Relaxed structures from a DFT study of interstitial Li in Zn4SeS3 (P-43m)

They can include metastable forms and reference structures, such as a clean host or a free molecule. Learned potentials proposed many of the starting structures, and made any amorphous part.

A periodic cell (LiS18Se6Zn24, charge +1), relaxed in r2SCAN:
49
Lattice="-5.4591 -5.4591 5.4591 -5.4591 5.4591 5.4591 -5.4591 0 -10.9182" pbc="T T T"
Zn -6.879 1.398 -6.864
S -8.189 -2.726 -5.453
Se -10.917 -0.006 -5.458
Se -5.441 0.024 -5.478
S -8.197 2.726 -5.468
Zn -9.624 -4.054 -4.064
Zn -6.856 -1.298 -4.059
Zn -9.525 1.401 -4.074
S -10.945 -2.717 -2.722
S -5.466 -2.725 -2.727
S -8.195 0.025 -2.72
S -2.728 -0.003 -2.735
S -10.914 2.736 -2.748
S -5.451 2.726 -2.721
Zn -12.314 1.392 -1.475
Zn -9.471 -1.446 -1.449
Zn -4.018 -1.372 -1.366
Zn -6.842 1.402 -1.39
Zn -9.543 4.021 -1.377
Zn -6.862 -4.057 -1.296
S -8.196 -2.713 0.026
Se -10.888 -0.025 -0.026
Se -5.46 -0.008 0
S -8.169 2.739 -0.005
Zn -9.516 -4.06 1.417
Zn -12.311 -1.469 1.394
Zn -6.843 -1.392 1.42
Zn -1.414 -1.398 1.392
Li -12.284 1.371 1.376
Zn -9.441 1.399 1.399
Zn -4.061 1.399 1.396
Zn -6.846 4.058 1.42
S -5.458 -2.74 2.733
S -13.652 0.007 2.73
S -8.179 -0.003 2.742
S -2.729 -0.002 2.724
S -5.451 2.722 2.73
Zn -4.089 -1.371 4.021
Zn -4.061 4.057 4.049
Zn -6.871 -4.055 4.057
Zn -9.508 -1.403 4.062
Zn -6.846 1.403 4.061
Se -5.475 5.444 5.441
S -8.192 -2.735 5.458
Se -10.903 -0.016 5.473
S -8.185 2.718 5.457
Zn -6.875 -1.396 6.842
Zn -9.518 1.407 6.86
S -8.196 -0.007 8.179

A periodic cell (LiS18Se6Zn24, charge -1), relaxed in r2SCAN:
49
Lattice="-5.4591 -5.4591 5.4591 -5.4591 5.4591 5.4591 -5.4591 0 -10.9182" pbc="T T T"
Zn -6.81 1.388 -6.888
S -8.189 2.771 -5.665
Se -5.362 -0.052 -5.567
Se -10.85 -5.413 -5.465
S -8.177 -2.682 -5.514
Se -10.812 0.111 -5.394
Zn -6.801 -1.372 -4.115
Zn -9.567 -3.817 -4.016
Zn -9.335 1.613 -3.886
Zn -7.494 3.241 -3.212
S -11.052 2.784 -2.793
S -5.412 -2.666 -2.743
S -10.981 -2.613 -2.711
S -8.155 -0.09 -2.724
S -2.67 0.023 -2.725
Zn -9.339 3.899 -1.616
Zn -6.847 -3.918 -1.418
Zn -9.532 -1.364 -1.355
Zn -4.037 -1.344 -1.422
Zn -12.234 1.442 -1.41
Zn -6.891 1.409 -1.399
S -8.176 -2.679 0.04
Se -10.939 0 0.048
Se -5.446 0.011 0.004
S -8.191 2.704 0.091
Li -13.337 -0.337 0.36
Zn -1.444 -1.335 1.331
Zn -9.486 -4.103 1.351
Zn -6.851 -1.359 1.422
Zn -9.539 1.389 1.43
Zn -4.039 1.432 1.364
Zn -6.864 4.094 1.364
S -5.439 -2.681 2.736
S -2.729 0.04 2.69
S -13.667 0.269 2.699
S -5.501 2.717 2.66
S -10.731 -2.807 2.792
S -8.162 0.024 2.762
Zn -4.13 4.039 3.91
Zn -6.822 -4.017 4.058
Zn -9.472 -1.382 4.078
Zn -4.059 -1.319 4.054
Zn -6.816 1.392 4.091
Se -10.922 0.047 5.422
S -8.191 2.756 5.415
S -8.128 -2.688 5.483
Zn -6.84 -1.278 6.833
Zn -9.525 1.454 6.838
S -8.207 0.063 8.182

A periodic cell (LiS18Se6Zn24, atomic moments summing to 0.5 μB), relaxed in r2SCAN:
49
Lattice="-5.4591 -5.4591 5.4591 -5.4591 5.4591 5.4591 -5.4591 0 -10.9182" pbc="T T T"
Zn -9.501 -1.375 -6.86
Zn -6.84 1.411 -6.876
S -8.218 2.77 -5.572
Se -10.864 -5.418 -5.463
S -8.154 -2.725 -5.487
Se -5.438 0.013 -5.476
Se -10.874 0.042 -5.441
Zn -6.836 -1.39 -4.06
Zn -9.584 -3.871 -4.007
Zn -9.446 1.461 -4.032
Zn -7.335 3.421 -3.39
S -10.898 2.801 -2.782
S -5.414 -2.687 -2.739
S -10.958 -2.633 -2.692
S -8.175 -0.017 -2.732
S -2.674 0.012 -2.723
S -13.633 0.059 -2.705
Zn -6.821 -3.969 -1.413
Zn -4.032 -1.362 -1.406
Zn -9.521 -1.338 -1.35
Zn -6.865 1.433 -1.418
Zn -12.147 1.46 -1.431
Zn -9.463 4.074 -1.437
S -8.162 -2.69 0.005
Se -5.454 0.011 -0.011
S -8.194 2.742 0.013
Se -10.964 -0.034 0.073
Li -13.444 -0.206 0.233
Zn -9.45 -4.071 1.372
Zn -6.843 -1.368 1.41
Zn -1.402 -1.36 1.37
Zn -9.536 1.402 1.382
Zn -4.035 1.399 1.364
Zn -6.86 4.086 1.361
S -5.44 -2.695 2.731
S -8.168 0.036 2.724
S -2.716 0.017 2.716
S -13.664 0.143 2.718
S -5.491 2.706 2.659
S -10.735 -2.783 2.801
Zn -4.15 4.044 3.912
Zn -6.833 -4.017 4.054
Zn -9.451 -1.349 4.086
Zn -6.844 1.402 4.068
Se -10.903 0.041 5.444
S -8.17 2.751 5.447
S -8.143 -2.704 5.481
Zn -6.861 -1.326 6.859
Zn -9.509 1.444 6.858

A periodic cell (LiS18Se6Zn24, charge +1), relaxed in r2SCAN with forces of up to 0.11 eV/Å left:
49
Lattice="-5.4591 -5.4591 5.4591 -5.4591 5.4591 5.4591 -5.4591 0 -10.9182" pbc="T T T"
S -8.194 -0.038 -8.18
Zn -6.849 1.349 -6.874
S -8.199 -2.738 -5.453
S -8.254 2.644 -5.515
Se -5.455 -0.017 -5.437
Se -10.907 5.434 -5.437
Zn -9.51 -4.065 -4.06
Zn -6.867 -1.428 -4.056
Zn -12.305 -1.41 -4.017
Zn -9.556 1.352 -4.045
Zn -12.319 4.039 -4.048
S -10.907 -2.755 -2.709
S -13.657 -0.014 -2.718
S -8.187 -0.015 -2.726
S -2.747 -0.016 -2.712
S -10.917 2.709 -2.718
Zn -9.53 -1.399 -1.406
Zn -4.064 -1.428 -1.379
Zn -12.345 1.408 -1.396
Zn -6.851 1.383 -1.413
Zn -9.535 4.068 -1.418
Zn -6.949 -3.979 -1.285
Se -10.936 -0.004 0.02
Se -5.478 -0.021 0
S -8.149 2.769 -0.042
S -8.24 -2.693 0.06
Zn -12.442 -1.516 1.277
Zn -9.426 1.482 1.301
Zn -9.538 -4.07 1.437
Zn -6.864 -1.394 1.435
Zn -4.081 1.347 1.433
Zn -6.862 4.064 1.428
S -10.925 -2.681 2.743
S -5.473 -2.745 2.74
Li -10.934 -0.058 2.697
S -13.606 -0.01 2.728
S -8.241 -0.011 2.747
S -10.923 2.672 2.736
S -5.484 2.703 2.725
Zn -4.094 4.049 4.037
Zn -6.836 -4.104 4.064
Zn -4.072 -1.417 4.068
Zn -6.88 1.395 4.077
Zn -9.427 -1.504 4.214
S -8.142 -2.811 5.53
Se -10.92 0 5.464
Se -5.488 -0.029 5.455
S -8.191 2.72 5.473
Zn -9.507 1.411 6.88

A periodic cell (LiS18Se6Zn24, charge -1), relaxed in r2SCAN with forces of up to 0.14 eV/Å left:
49
Lattice="-5.4591 -5.4591 5.4591 -5.4591 5.4591 5.4591 -5.4591 0 -10.9182" pbc="T T T"
S -8.181 -0.266 -8.174
Zn -6.968 1.403 -7.009
Zn -9.553 -1.491 -6.795
Se -5.473 -0.016 -5.55
S -8.14 -2.784 -5.444
Se -10.945 -0.076 -5.429
S -8.228 2.691 -5.44
Zn -9.458 -4.13 -4.08
Zn -6.814 -1.409 -4.096
Zn -9.514 1.313 -4.084
Zn -12.855 -2.197 -3.262
S -5.498 2.647 -2.878
S -2.735 -0.048 -2.816
S -10.858 2.691 -2.771
S -10.658 -2.795 -2.665
S -8.109 -0.015 -2.742
Zn -9.386 -1.403 -1.386
Zn -4.062 -1.379 -1.395
Zn -6.762 1.332 -1.389
Zn -12.278 1.425 -1.44
Zn -9.502 4.048 -1.449
S -8.166 2.7 -0.075
S -8.079 -2.743 0.013
Se -10.881 -0.021 -0.043
Se -5.298 0.09 0.069
Zn -9.492 -4.113 1.291
Zn -12.327 -1.429 1.314
Zn -6.766 -1.331 1.344
Zn -6.869 4.05 1.305
Zn -9.498 1.414 1.355
Zn -3.68 1.651 1.695
S -5.492 -2.732 2.713
S -13.572 -0.048 2.713
S -8.164 0.019 2.679
S -10.882 2.729 2.708
S -5.521 2.77 2.676
Zn -9.582 -1.485 3.789
Zn -6.872 -4.113 3.976
Zn -12.262 1.385 4.03
Zn -6.714 1.388 4.004
Zn -4.038 4.023 3.995
S -8.223 -2.708 5.158
Se -10.829 -0.041 5.394
S -8.169 2.659 5.384
Se -5.461 5.44 5.434
Li -7.95 -0.398 5.658
Zn -6.831 3.96 6.81
Zn -9.561 1.501 6.867
S -8.195 0.093 8.156

A periodic cell (LiS18Se6Zn24, charge -1), relaxed in r2SCAN:
49
Lattice="-5.4591 -5.4591 5.4591 -5.4591 5.4591 5.4591 -5.4591 0 -10.9182" pbc="T T T"
Zn -6.846 -1.372 -9.428
Zn -6.881 1.425 -6.872
S -8.296 -2.748 -5.559
Se -5.48 0.005 -5.486
S -8.199 2.727 -5.456
Zn -7.003 -1.4 -4.215
Zn -9.563 -4.064 -4.101
Zn -9.611 1.411 -4.127
S -5.761 -2.79 -2.87
S -10.957 -2.722 -2.775
S -8.256 0.007 -2.759
S -2.693 0.101 -2.799
S -5.503 2.729 -2.781
S -13.642 -0.038 -2.709
S -10.941 2.695 -2.701
Li -6.811 -1.39 -1.443
Zn -9.705 -1.34 -1.383
Zn -12.304 1.326 -1.352
Zn -6.821 1.407 -1.406
Zn -9.554 4.023 -1.412
S -8.232 -2.744 -0.09
Se -5.363 -0.067 -0.095
S -8.127 2.767 -0.105
Se -0.044 -0.021 -0.018
Se -10.84 0.114 0.104
Zn -12.297 -1.341 1.316
Zn -9.552 -4.038 1.396
Zn -6.779 -1.461 1.353
Zn -4.075 1.384 1.386
Zn -6.839 4.092 1.358
Zn -8.93 1.843 1.906
S -5.443 -2.771 2.721
S -8.156 -0.248 2.691
S -13.744 -0.065 2.661
S -5.411 2.756 2.68
S -2.755 0.028 2.751
Zn -8.992 3.547 3.592
Zn -7.134 1.603 3.854
Zn -9.538 -1.48 4.039
Zn -4.15 -1.351 4.036
Zn -12.412 1.275 3.975
Zn -6.882 -4.025 4.053
Zn -4.064 4.042 4.057
Se -10.887 0.024 5.389
Se -5.566 0.092 5.354
S -8.198 -2.745 5.477
S -8.177 2.751 5.673
Zn -6.858 -1.35 6.8
Zn -9.508 1.354 6.893

A periodic cell (LiS18Se6Zn24, charge +1), relaxed in r2SCAN:
49
Lattice="-5.4591 -5.4591 5.4591 -5.4591 5.4591 5.4591 -5.4591 0 -10.9182" pbc="T T T"
S -8.091 -0.089 -8.096
Zn -9.488 -1.458 -6.804
Zn -6.797 1.379 -6.792
S -8.153 -2.782 -5.427
Se -10.896 -0.033 -5.445
Se -5.41 -0.037 -5.404
S -8.158 2.702 -5.427
Se -10.886 5.422 -5.433
Zn -9.505 1.377 -4.05
Zn -9.496 -4.09 -4.028
Zn -6.819 -1.461 -4.045
Zn -12.294 -1.412 -4.023
Zn -12.25 3.999 -4.028
S -10.9 -2.769 -2.706
S -8.208 -0.089 -2.749
S -13.606 -0.022 -2.695
S -10.865 2.69 -2.683
S -2.754 0.034 -2.63
S -5.444 2.719 -2.648
Zn -6.924 1.256 -1.459
Zn -6.845 -4.086 -1.378
Zn -9.517 -1.456 -1.36
Zn -14.929 -1.415 -1.375
Zn -12.275 1.366 -1.363
Zn -9.474 4.043 -1.371
Zn -4.037 -1.445 -1.349
S -8.16 -2.76 0.038
Se -10.882 -0.035 0.044
Se -5.421 -0.003 0.041
S -8.107 2.714 0.033
Li -5.449 2.714 0.076
Zn -9.51 -4.055 1.44
Zn -12.308 -1.414 1.439
Zn -6.818 -1.446 1.423
Zn -9.492 1.395 1.412
Zn -3.903 1.263 1.535
Zn -6.927 4.163 1.541
S -8.106 0.023 2.711
S -5.41 2.714 2.71
S -5.428 -2.758 2.758
S -13.624 -0.021 2.762
S -10.881 2.696 2.772
Zn -9.407 -1.313 3.996
Zn -6.814 -4.06 4.121
Zn -6.804 1.402 4.091
S -8.2 -2.741 5.497
Se -10.889 -0.035 5.498
S -8.154 2.698 5.492
Zn -9.471 1.372 6.908

A periodic cell (LiS18Se6Zn24, charge -1), relaxed in r2SCAN:
49
Lattice="-5.4591 -5.4591 5.4591 -5.4591 5.4591 5.4591 -5.4591 0 -10.9182" pbc="T T T"
S -8.163 -0.057 -8.14
Zn -9.531 -1.4 -6.803
Zn -6.841 1.372 -6.84
S -8.245 2.733 -5.641
S -8.181 -2.732 -5.459
Se -10.885 0.044 -5.411
Se -5.439 -0.004 -5.416
Se -10.897 5.444 -5.425
Zn -9.537 -3.972 -4.039
Zn -12.292 -1.358 -4.019
Zn -6.851 -1.424 -4.025
Zn -9.428 1.507 -3.99
Zn -12.327 4.031 -4.045
S -10.961 -2.725 -2.694
S -8.259 -0.196 -2.696
S -11.008 2.716 -2.681
S -2.713 0.032 -2.629
Zn -7.696 2.077 -2.216
Zn -9.472 4.047 -1.452
Zn -6.852 -3.983 -1.364
Zn -9.579 -1.441 -1.288
Zn -4.078 -1.375 -1.349
Zn -12.301 1.342 -1.317
Li -5.797 2.43 -0.313
Se -5.48 0.022 -0.006
S -8.164 -2.725 0.082
Se -11.023 -0.107 0.143
S -8.215 2.76 0.137
Zn -6.811 -1.367 1.418
Zn -9.563 1.345 1.416
Zn -4.008 1.259 1.447
Zn -9.487 -4.064 1.456
Zn -6.921 4.148 1.497
Zn -12.599 -1.607 1.638
S -8.099 0.074 2.741
S -5.451 2.728 2.665
S -10.686 -2.677 2.822
S -5.456 -2.728 2.768
S -13.691 0.175 2.784
S -10.879 2.729 2.761
Zn -6.834 -4.034 4.142
Zn -9.333 -1.307 4.06
Zn -6.791 1.44 4.091
S -8.168 -2.723 5.543
Se -10.91 -0.019 5.471
S -8.19 2.728 5.459
Zn -9.521 1.42 6.873
S -8.189 0.04 8.182
Zn -9.542 -1.365 9.435

A periodic cell (LiS18Se6Zn24, charge -1), relaxed in r2SCAN with forces of up to 0.13 eV/Å left:
49
Lattice="-5.4591 -5.4591 5.4591 -5.4591 5.4591 5.4591 -5.4591 0 -10.9182" pbc="T T T"
Zn -7.164 1.62 -7.164
Se -5.583 0.079 -5.608
S -8.203 -2.736 -5.442
S -8.284 2.725 -5.378
Zn -6.835 -1.352 -4.12
Zn -9.559 1.302 -4.066
Zn -9.375 -4.17 -4.006
S -2.826 -0.082 -2.867
S -10.715 -2.768 -2.767
S -5.484 -2.726 -2.765
S -10.904 2.702 -2.753
S -5.456 2.692 -2.79
S -8.141 0.003 -2.735
Zn -6.835 -4.07 -1.401
Zn -9.448 -1.403 -1.43
Zn -4.122 -1.381 -1.397
Zn -12.319 1.449 -1.402
Zn -6.816 1.377 -1.399
Zn -9.586 4.079 -1.398
S -8.229 2.703 -0.068
S -8.152 -2.735 -0.006
Se -10.934 -0.033 -0.049
Se -5.382 0.085 0.057
Zn -9.585 -4.094 1.272
Zn -6.831 -1.353 1.35
Zn -9.554 1.399 1.35
Zn -6.897 4.004 1.322
Zn -12.31 -1.458 1.361
Zn -3.847 1.588 1.609
S -5.511 -2.734 2.712
S -2.742 -0.203 2.68
S -8.218 0.011 2.652
S -13.576 -0.083 2.759
S -5.594 2.738 2.751
Zn -6.965 -4.181 3.849
Zn -9.523 -1.404 3.948
Zn -4.087 -1.371 4.056
Zn -6.875 1.31 4.06
Zn -4.119 4.048 4.066
S -8.19 -2.778 5.211
Se -10.898 -0.041 5.434
S -8.217 2.707 5.385
Se -5.517 -5.404 5.459
Se -5.54 -0.08 5.502
Li -5.838 -2.578 5.772
Zn -9.554 1.455 6.818
Zn -6.853 3.961 6.803
Zn -7.71 -1.999 7.63
S -8.29 0.168 8.244

A periodic cell (LiS18Se6Zn24, charge +1), relaxed in r2SCAN:
49
Lattice="-5.4591 -5.4591 5.4591 -5.4591 5.4591 5.4591 -5.4591 0 -10.9182" pbc="T T T"
S -8.173 0.012 -8.167
Zn -9.516 -1.396 -6.856
Zn -6.869 1.415 -6.828
Se -10.885 -5.431 -5.455
S -8.176 -2.751 -5.45
Se -10.897 0.016 -5.448
Se -5.453 0.016 -5.45
S -8.176 2.802 -5.448
Zn -9.485 1.415 -4.068
Zn -9.61 -3.94 -3.956
Zn -12.319 -1.353 -4.048
Zn -6.837 -1.395 -4.041
S -10.854 2.798 -2.773
S -10.954 -2.661 -2.666
S -5.44 -2.707 -2.718
S -13.647 0.029 -2.679
S -8.177 0.015 -2.729
S -2.7 0 -2.71
S -5.386 2.682 -2.661
Zn -12.207 1.518 -1.488
Zn -6.832 -4.032 -1.397
Zn -9.487 -1.37 -1.371
Zn -4.038 -1.391 -1.385
Zn -6.854 1.381 -1.367
Zn -9.488 4.106 -1.39
S -8.177 -2.723 0.004
Li -13.619 -0.004 0.029
Se -10.927 0.022 0.018
Se -5.447 -0.013 0.014
S -8.189 2.739 -0.013
Zn -9.475 -4.076 1.406
Zn -6.854 -1.394 1.413
Zn -1.404 -1.367 1.394
Zn -9.504 1.434 1.424
Zn -4.037 1.383 1.391
Zn -6.867 4.077 1.381
Zn -12.174 -1.484 1.524
S -5.453 -2.713 2.742
S -13.623 0.027 2.694
S -8.192 0.002 2.73
S -5.499 2.683 2.686
Zn -4.167 3.987 3.962
Zn -6.851 -4.027 4.059
Zn -9.48 -1.382 4.102
Zn -6.876 1.384 4.077
S -8.161 -2.719 5.492
Se -10.906 0.015 5.469
S -8.171 2.737 5.477
Zn -9.523 1.431 6.873

A periodic cell (LiS18Se6Zn24, charge -1), relaxed in r2SCAN with forces of up to 0.13 eV/Å left:
49
Lattice="-5.4591 -5.4591 5.4591 -5.4591 5.4591 5.4591 -5.4591 0 -10.9182" pbc="T T T"
Zn -6.835 -1.348 -9.524
Zn -6.912 1.377 -6.866
S -8.131 -2.708 -5.538
Se -5.42 0.018 -5.488
S -8.232 2.712 -5.502
Se -10.932 -0.001 -5.441
Se -10.84 -5.361 -5.35
Zn -9.53 1.443 -4.055
Zn -6.854 -1.313 -4.043
Zn -4.04 1.363 -3.983
Zn -9.428 -3.858 -3.784
S -11.159 -2.665 -2.716
S -2.694 -0.015 -2.669
S -8.179 0.104 -2.743
S -10.955 2.723 -2.739
S -5.44 2.7 -2.703
Zn -8.87 -2.079 -2.065
Zn -7.159 -3.835 -1.497
Zn -12.294 1.328 -1.452
Zn -4.02 -1.394 -1.354
Zn -6.864 1.429 -1.38
Zn -9.527 3.956 -1.379
Se -10.842 -0.082 -0.079
Se -5.479 -0.015 0.024
S -8.162 2.727 0.047
S -8.235 -2.663 0.244
Zn -12.249 -1.528 1.319
Li -12.282 1.334 1.375
Zn -9.474 1.338 1.367
Zn -4.083 1.414 1.408
Zn -6.827 4.119 1.387
Zn -6.853 -1.376 1.51
S -13.624 -0.225 2.7
S -2.767 -0.012 2.719
S -10.825 2.755 2.701
S -5.466 2.763 2.739
S -5.462 -2.737 2.783
S -8.186 0.033 2.798
Zn -6.844 -4.067 4.134
Zn -4.077 -1.39 4.056
Zn -9.592 -1.345 4.076
Zn -6.851 1.436 4.088
S -8.263 -2.716 5.43
Se -11.033 0.114 5.368
S -8.178 2.74 5.503
Zn -6.977 -1.371 6.828
Zn -9.597 1.408 6.829
S -8.269 0.031 8.164
Zn -9.559 -1.344 9.553

A periodic cell (LiS36Se12Zn48, charge +1), relaxed in r2SCAN:
97
Lattice="5.4591 10.9182 5.4591 5.4591 5.4591 -10.9182 -5.4591 10.9182 -5.4591" pbc="T T T"
Zn 1.276 17.784 -14.976
Zn 4.054 12.306 -12.316
Zn 1.375 14.944 -12.297
Zn 4.061 23.254 -12.303
Zn 4.052 17.783 -12.198
S 2.724 8.191 -10.917
Se 0.003 10.922 -10.924
S -2.724 13.652 -10.922
S 2.737 13.651 -10.921
Se 0.009 16.379 -10.924
Se 5.475 16.366 -10.896
S 2.711 19.127 -10.893
Se 5.455 21.834 -10.92
Zn 4.044 9.527 -9.531
Zn 1.402 12.313 -9.535
Zn 6.846 12.334 -9.522
Zn -1.403 14.985 -9.535
Zn 4.054 14.975 -9.505
Zn 1.388 17.775 -9.502
Zn 6.865 17.787 -9.501
Zn 4.062 20.449 -9.496
Zn 6.852 23.224 -9.514
S 2.724 5.464 -8.185
S 5.431 8.209 -8.17
S 2.729 10.926 -8.19
S 8.168 10.945 -8.169
S 0.011 13.661 -8.209
S 5.458 13.655 -8.184
S 2.73 16.383 -8.186
S 8.188 16.377 -8.187
S 5.46 19.111 -8.185
S 2.727 21.844 -8.185
S 5.458 24.567 -8.194
Zn -1.391 12.315 -6.954
Zn 1.447 9.464 -6.914
Zn 4.072 12.316 -6.863
Zn 1.409 14.98 -6.867
Zn 6.861 14.981 -6.854
Zn 4.065 17.779 -6.856
Zn 9.503 17.784 -6.864
Zn 1.406 20.441 -6.855
Zn 6.86 20.438 -6.86
Zn 4.059 23.235 -6.858
Zn 4.045 6.848 -6.85
Zn 6.845 9.529 -6.846
S 2.729 8.19 -5.452
Se 0.018 10.9 -5.481
S 2.744 13.66 -5.466
S 8.184 13.653 -5.453
Se 0.016 16.399 -5.474
Se 5.458 16.377 -5.462
Se 10.896 16.362 -5.475
S 2.732 19.109 -5.46
Se 5.454 10.925 -5.45
S -2.727 13.647 -5.449
Zn 1.397 6.847 -4.067
Zn -1.392 9.425 -4.069
Zn 4.069 9.515 -4.057
Li -1.371 12.291 -4.085
Zn 1.49 12.314 -4.069
Zn 6.858 12.323 -4.053
Zn 4.076 14.984 -4.054
Zn -1.407 15.099 -4.053
Zn 1.409 17.793 -4.055
Zn 6.857 17.77 -4.069
Zn 4.067 20.436 -4.076
Zn 9.502 14.976 -4.049
S -2.728 5.457 -2.732
S 2.735 5.461 -2.731
S 0.009 8.175 -2.719
S 5.46 8.194 -2.722
S -2.726 10.933 -2.737
S 2.742 10.917 -2.718
S -0.013 13.648 -2.733
S 5.461 13.652 -2.725
S 2.73 16.379 -2.733
S -0.001 19.11 -2.727
S 5.455 19.104 -2.738
S 2.723 21.832 -2.746
Zn 1.373 4.086 -1.436
Zn 4.053 6.872 -1.404
Zn 1.405 9.517 -1.398
Zn 4.075 12.324 -1.389
Zn 1.433 15.008 -1.37
Zn 6.86 14.978 -1.397
Zn 4.069 17.766 -1.403
Zn 1.401 20.434 -1.407
Se 0.005 5.457 -0.001
S 2.727 8.193 0.001
Se 5.46 10.915 0.002
S 2.729 13.646 0.002
Se 5.457 16.373 0.002
S 2.72 19.091 -0.009
Zn 4.059 9.521 1.403
Zn 6.854 12.324 1.382
Zn 4.061 14.978 1.401
S 5.46 13.642 2.729

A periodic cell (LiS18Se6Zn24, charge +1), relaxed in HSE06:
49
Lattice="-5.4591 -5.4591 5.4591 -5.4591 5.4591 5.4591 -5.4591 0 -10.9182" pbc="T T T"
Zn -6.876 1.397 -6.866
Se -10.912 -0.013 -5.455
Se -5.441 0.022 -5.483
S -8.198 2.721 -5.467
S -8.178 -2.735 -5.442
Zn -9.632 -4.057 -4.066
Zn -6.854 -1.289 -4.061
Zn -9.531 1.402 -4.073
S -10.941 -2.71 -2.721
S -5.474 -2.736 -2.74
S -8.201 0.025 -2.718
S -2.731 -0.007 -2.733
S -10.912 2.745 -2.743
S -5.45 2.72 -2.718
Zn -12.313 1.394 -1.481
Zn -9.48 -1.435 -1.436
Zn -4.03 -1.379 -1.373
Zn -6.844 1.399 -1.385
Zn -9.533 4.035 -1.384
Zn -6.857 -4.058 -1.289
S -8.199 -2.713 0.024
Se -10.901 -0.011 -0.015
Se -5.456 -0.007 0
S -8.172 2.744 -0.005
Zn -9.517 -4.064 1.414
Zn -12.31 -1.478 1.394
Zn -6.841 -1.391 1.414
Zn -1.413 -1.397 1.387
Li -12.286 1.373 1.375
Zn -9.432 1.394 1.398
Zn -4.06 1.398 1.397
Zn -6.844 4.062 1.417
S -5.456 -2.737 2.732
S -13.64 0.019 2.72
S -8.171 -0.004 2.745
S -2.728 -0.008 2.726
S -5.456 2.72 2.729
Zn -4.083 -1.38 4.031
Zn -4.064 4.055 4.049
Zn -6.867 -4.058 4.056
Zn -9.51 -1.4 4.064
Zn -6.842 1.4 4.07
Se -5.475 5.443 5.438
S -8.192 -2.737 5.454
Se -10.904 -0.013 5.472
S -8.19 2.721 5.455
Zn -6.877 -1.395 6.84
Zn -9.521 1.406 6.857
S -8.198 -0.005 8.179

A periodic cell (LiS18Se6Zn24, charge -1), relaxed in HSE06:
49
Lattice="-5.4591 -5.4591 5.4591 -5.4591 5.4591 5.4591 -5.4591 0 -10.9182" pbc="T T T"
Zn -9.52 -1.317 -6.855
Zn -6.806 1.388 -6.877
S -8.187 2.786 -5.663
Se -5.36 -0.058 -5.571
S -8.178 -2.695 -5.517
Se -10.807 0.119 -5.387
Zn -6.799 -1.378 -4.127
Zn -9.575 -3.821 -4.021
Zn -9.329 1.621 -3.874
Zn -7.46 3.26 -3.223
S -11.067 2.791 -2.798
S -5.412 -2.666 -2.744
S -10.983 -2.616 -2.711
S -8.153 -0.107 -2.726
S -2.669 0.034 -2.72
Zn -9.335 3.893 -1.623
Zn -6.842 -3.926 -1.421
Zn -4.038 -1.343 -1.425
Zn -12.232 1.439 -1.418
Zn -6.898 1.406 -1.398
Zn -9.54 -1.365 -1.347
S -8.171 -2.683 0.036
Se -16.303 0.045 -0.002
Se -10.96 -0.009 0.049
Se -5.446 0.01 -0.001
S -8.194 2.703 0.104
Li -13.345 -0.335 0.361
Zn -9.489 -4.107 1.34
Zn -1.448 -1.327 1.326
Zn -6.851 -1.356 1.419
Zn -9.552 1.376 1.426
Zn -4.041 1.429 1.36
Zn -6.867 4.097 1.369
S -5.439 -2.678 2.737
S -2.73 0.043 2.696
S -13.66 0.268 2.682
S -5.5 2.717 2.658
S -10.719 -2.813 2.798
S -8.159 0.028 2.764
Zn -4.137 4.04 3.911
Zn -6.816 -4.017 4.067
Zn -9.475 -1.373 4.082
Zn -6.81 1.393 4.094
Se -10.924 0.048 5.431
S -8.192 2.755 5.414
S -8.13 -2.683 5.484
Zn -6.835 -1.272 6.833
Zn -9.526 1.453 6.839
S -8.21 0.06 8.185

A periodic cell (LiS18Se6Zn24, net moment 1 μB), relaxed in HSE06:
49
Lattice="-5.4591 -5.4591 5.4591 -5.4591 5.4591 5.4591 -5.4591 0 -10.9182" pbc="T T T"
Zn -6.886 1.353 -6.845
S -8.158 -2.745 -5.52
S -8.207 2.722 -5.501
Se -10.876 -5.408 -5.418
Se -10.898 -0.013 -5.447
Se -5.471 -0.036 -5.446
Zn -9.524 1.45 -4.065
Zn -6.934 -1.373 -3.976
Zn -4.071 1.347 -4.027
Zn -9.521 -3.94 -3.94
S -11.034 -2.711 -2.708
S -2.702 -0.006 -2.709
S -8.201 0.095 -2.714
S -10.941 2.741 -2.747
Zn -9.368 -1.561 -1.553
Zn -12.3 1.351 -1.494
Zn -6.987 -3.935 -1.401
Zn -4.008 -1.393 -1.379
Zn -6.847 1.446 -1.389
Zn -9.532 3.994 -1.38
Se -10.877 -0.059 -0.042
Se -5.464 -0.013 -0.012
S -8.161 2.743 0.027
S -8.219 -2.711 0.117
Zn -12.31 -1.519 1.386
Zn -6.835 -1.389 1.441
Zn -1.392 -1.366 1.378
Li -12.299 1.379 1.385
Zn -9.425 1.355 1.38
Zn -4.072 1.403 1.39
Zn -6.826 4.093 1.401
S -10.883 -2.741 2.74
S -5.454 -2.745 2.735
S -13.642 -0.076 2.718
S -2.744 -0.007 2.71
S -10.851 2.716 2.709
S -5.452 2.742 2.728
S -8.156 0 2.763
Zn -4.071 -1.393 4.022
Zn -6.846 -4.061 4.085
Zn -9.536 -1.367 4.068
Zn -6.825 1.408 4.074
S -8.217 -2.729 5.439
Se -10.965 0.054 5.409
S -8.166 2.726 5.467
Zn -6.908 -1.393 6.826
Zn -9.543 1.403 6.825
S -8.225 -0.002 8.151
Zn -9.538 -1.368 9.522
